Formula	Space group	Functional	Result
C14H10CdN2O5	P2/c	r²SCAN+rVV10 shifted to the HSE06 gap	long-wavelength index of refraction 1.91; ε_inf 3.63; optical constant n at 589 nm 2.02; double refraction at long wavelengths 0.573; birefringence at a wavelength of 589 nm 0.739; Abbe number V_d 8.8
Cd₂Br₃F	C2/m, #12	r²SCAN+rVV10 shifted to the HSE06 gap	long-wavelength index of refraction 1.84; ε_inf 3.40; optical constant n at 589 nm 1.89; double refraction at long wavelengths 0.018; birefringence at a wavelength of 589 nm 0.021; Abbe number V_d 28
KMnPO₃F₃	P2₁/c, #14	r²SCAN+U shifted to the HSE06 gap	long-wavelength index of refraction 1.60; ε_inf 2.55; optical constant n at 589 nm 1.62; double refraction at long wavelengths 0.077; birefringence at a wavelength of 589 nm 0.095; Abbe number V_d 27
C₁₂H₈N₄S₄Zn	C2/c, #15	r²SCAN+rVV10 shifted to the HSE06 gap	long-wavelength index of refraction 1.87; ε_inf 3.48; optical constant n at 589 nm 1.93; double refraction at long wavelengths 0.176; birefringence at a wavelength of 589 nm 0.188; Abbe number V_d 18
rubidium magnesium phosphate	Pna2₁, #33	r²SCAN shifted to the HSE06 gap	long-wavelength index of refraction 1.52; ε_inf 2.30; optical constant n at 589 nm 1.53; double refraction at long wavelengths 0.003; birefringence at a wavelength of 589 nm 0.003; Abbe number V_d 78
ZnAlPSe	R3m, #160	r²SCAN shifted to the HSE06 gap	long-wavelength index of refraction 2.57; ε_inf 6.60; optical constant n at 589 nm 2.72; double refraction at long wavelengths 0.035; birefringence at a wavelength of 589 nm 0.041; Abbe number V_d 14
C₁₆H₁₄Cu₂I₂S₂	P-1, #2	r²SCAN+rVV10 shifted to the HSE06 gap	long-wavelength index of refraction 1.92; ε_inf 3.69; optical constant n at 589 nm 1.98; double refraction at long wavelengths 0.127; birefringence at a wavelength of 589 nm 0.146; Abbe number V_d 20
Na₂LaSbS₄	Imma, #74	r²SCAN shifted to the HSE06 gap	long-wavelength index of refraction 2.63; ε_inf 6.91; optical constant n at 589 nm 2.92; double refraction at long wavelengths 0.079; birefringence at a wavelength of 589 nm 0.137; photon energy at which the direct absorption coefficient reaches 1 μm⁻¹ 2.65 eV
Cs₃Ta₂S₁₁	P2₁/c, #14	r²SCAN+rVV10 shifted to the HSE06 gap	long-wavelength index of refraction 2.23; ε_inf 4.97; optical constant n at 589 nm 2.37; double refraction at long wavelengths 0.134; birefringence at a wavelength of 589 nm 0.163; photon energy at which the direct absorption coefficient reaches 1 μm⁻¹ 2.69 eV
C₂₀H₁₃ClO₃	P-1, #2	r²SCAN+rVV10 shifted to the HSE06 gap	long-wavelength index of refraction 1.82; ε_inf 3.32; optical constant n at 589 nm 1.88; double refraction at long wavelengths 0.257; birefringence at a wavelength of 589 nm 0.294; Abbe number V_d 19
K₅CuPoO₂	P4/mmm, #123	r²SCAN+rVV10 shifted to the HSE06 gap	long-wavelength index of refraction 1.84; ε_inf 3.38; optical constant n at 589 nm 1.93; double refraction at long wavelengths 0.051; birefringence at a wavelength of 589 nm 0.070; photon energy at which the direct absorption coefficient reaches 1 μm⁻¹ 2.86 eV
LiNbTe₃O₁₂	P2, #3	r²SCAN shifted to the HSE06 gap	long-wavelength index of refraction 1.96; ε_inf 3.84; optical constant n at 589 nm 2.01; double refraction at long wavelengths 0.092; birefringence at a wavelength of 589 nm 0.097; Abbe number V_d 29
KBr·H₂O	Pmma, #51	r²SCAN+rVV10 shifted to the HSE06 gap	long-wavelength index of refraction 1.53; ε_inf 2.34; optical constant n at 589 nm 1.55; double refraction at long wavelengths 0.045; birefringence at a wavelength of 589 nm 0.046; Abbe number V_d 43
Fr₂(O₂)F₆	P1, #1	r²SCAN shifted to the HSE06 gap	long-wavelength index of refraction 1.82; ε_inf 3.31; optical constant n at 589 nm 1.98; double refraction at long wavelengths 0.601; birefringence at a wavelength of 589 nm 0.787; Abbe number V_d 5.1
Na₃BiPu₂Se₆	C2/m, #12	r²SCAN+rVV10 shifted to the HSE06 gap	long-wavelength index of refraction 2.42; ε_inf 5.85; optical constant n at 589 nm 2.55; double refraction at long wavelengths 0.189; birefringence at a wavelength of 589 nm 0.248; photon energy at which the direct absorption coefficient reaches 1 μm⁻¹ 2.79 eV
RaGa₂Br₆	R3, #146	r²SCAN+rVV10 shifted to the HSE06 gap	long-wavelength index of refraction 1.86; ε_inf 3.46; optical constant n at 589 nm 1.91; double refraction at long wavelengths 0.015; birefringence at a wavelength of 589 nm 0.002; Abbe number V_d 23
NaMgMnBr₅	C2/c, #15	r²SCAN+U+rVV10 shifted to the HSE06 gap	long-wavelength index of refraction 1.80; ε_inf 3.23; optical constant n at 589 nm 1.83; double refraction at long wavelengths 0.021; birefringence at a wavelength of 589 nm 0.024; Abbe number V_d 30
K2VPN4	I-4	r²SCAN shifted to the HSE06 gap	long-wavelength index of refraction 2.40; ε_inf 5.77; optical constant n at 589 nm 2.66; double refraction at long wavelengths 0.028; birefringence at a wavelength of 589 nm 0.045; photon energy at which the direct absorption coefficient reaches 1 μm⁻¹ 2.70 eV
RbTlFe2Br8	P-1	r²SCAN+U+rVV10 shifted to the HSE06 gap	long-wavelength index of refraction 1.89; ε_inf 3.59; optical constant n at 589 nm 2.00; double refraction at long wavelengths 0.061; birefringence at a wavelength of 589 nm 0.074; Abbe number V_d 8.6
RbCoRhS₃	P2₁/m, #11	r²SCAN shifted to the HSE06 gap	long-wavelength index of refraction 2.72; ε_inf 7.39; optical constant n at 589 nm 3.26; double refraction at long wavelengths 0.662; birefringence at a wavelength of 589 nm 1.408; photon energy at which the direct absorption coefficient reaches 1 μm⁻¹ 2.25 eV
ordered CuAlSe₁.₅S₀.₅	C2, #5	r²SCAN shifted to the HSE06 gap	long-wavelength index of refraction 2.49; ε_inf 6.19; optical constant n at 589 nm 2.65; double refraction at long wavelengths 0.033; birefringence at a wavelength of 589 nm 0.039; photon energy at which the direct absorption coefficient reaches 1 μm⁻¹ 2.64 eV
Rb7Cu3O8	P1	r²SCAN shifted to the HSE06 gap	long-wavelength index of refraction 1.92; ε_inf 3.68; optical constant n at 589 nm 2.07; double refraction at long wavelengths 0.461; birefringence at a wavelength of 589 nm 0.710; photon energy at which the direct absorption coefficient reaches 1 μm⁻¹ 2.67 eV
Ba₂InSbO₆	Fm-3m, #225	r²SCAN shifted to the HSE06 gap	long-wavelength index of refraction 1.99; ε_inf 3.95; optical constant n at 589 nm 2.04; photon energy at which the direct absorption coefficient reaches 1 μm⁻¹ 3.17 eV; theoretical onset energy in excess of the band gap E_g 0.55 eV; photon energy at which the direct absorption coefficient reaches 10 μm⁻¹ 5.47 eV
C8H14N4O4	P-1	r²SCAN+rVV10 shifted to the HSE06 gap	long-wavelength index of refraction 1.70; ε_inf 2.88; optical constant n at 589 nm 1.74; double refraction at long wavelengths 0.368; birefringence at a wavelength of 589 nm 0.437; Abbe number V_d 20